{"formula": "a-InGaZnO4 model prepared by cooling at 3 K/ps", "case": "O atom (bonded to 3 In; 2.21 Å from the defect) at interstitial H (charge +1; as a hydroxyl; nearest metals Zn at 2.4 Å, In at 2.6 Å, In at 2.7 Å, In at 2.8 Å and In at 2.8 Å)", "xc": "r2SCAN meta-GGA", "remark": "not checked against measurements; a learned potential made the glass; without the cell's charged background, about 0.2 eV higher per unit of positive charge; with the core hole its sign may differ", "O 1s binding energy shift in the initial-state approximation, relative to the O mean in the pristine film [eV]": -0.53, "defect-induced initial-state shift in the O 1s binding energy of the same atom [eV]": -0.02}